DFT results

rev-vdW-DF2 run on the reaction Mo(OH)* → Mo* + OH* on Mo(321) finished: breaking Mo-O bond distance at the TS = 2.36 Å, absolute value of the transition-state imaginary frequency, frozen slab = 150 cm⁻¹, Bader charge on the adsorbate in the transition state (net) = -0.53 e, ZPE correction to Ea,fwd = -0.03 eV